t-ZrO2:Sm (P42/nmc) with 12.5% Sm on the cation sublattice and 3.12% charge-compensating V_O on the O sublattice, stress-free, one quasi-random Zr28Sm4O62 cell; r²SCAN+rVV10; effective coordination number of Sm 7.8; mean bond length of Sm 2.381 Å; effective coordination number of Zr 6.7; mean bond length of Zr 2.152 Å; effective coordination number of O 3.4; mean bond length of O 2.172 Å
Sm-doped antipolar orthorhombic Pbca ZrO2 with 6.25% Sm on the cation sites and 1.56% charge-compensating O vacancies on the O sites, stress-free, one quasi-random Zr30Sm2O63 cell; r²SCAN+rVV10; effective coordination number of Sm 6.5; mean bond length of Sm 2.319 Å; effective coordination number of Zr 6.7; mean bond length of Zr 2.148 Å; effective coordination number of O 3.4; mean bond length of O 2.151 Å